Simulation summary

r²SCAN+SOC run on MgTiIrPt (space group I4̄m2, No. 119), (100) surface plane, slab thickness = 10.3 Å finished: density of electronic states g(E) within roughly 0.2 eV on either side of the Fermi level = 0.703 states/eV per atom
HSE06 run on MgSc₂GeO₆ (space group R3, No. 146) finished: a = 5.162 angstrom, c-axis length = 13.75 angstrom
PBEsol run on Hf₂TaTiV₄Ge₄ (space group Amm2, No. 38) finished: ΔH_f = -0.60 eV per atom
r2SCAN run on VFe6Ga (space group P4/mmm), Zn substituting for Ga, 1 in 4 (remark: doubtful) finished: a = 4.064 angstrom, c-axis length = 5.876 angstrom, average bond length at the dopant site (8 nearest neighbors) = 2.515 angstrom, atomic volume change ΔΩ/Ω_0 = 0.042 %